Calculated properties

Task: estimate the r2SCAN+rVV10 with HSE06 band edges result for Fd-3m Ge(110) on F-43m BeTe(110).
Answer: ΔEv (Ge relative to BeTe) 1.11 eV and ΔEc (Ge relative to BeTe) -0.605 eV

Q: What does r2SCAN+rVV10 give for Fm-3m Pt(100) on Cmcm VB(010)?
A: The work of separation is 5.74 J/m², the minimum atom–atom distance between film and substrate is 2.30 angstrom and the contact potential is 1.79 eV.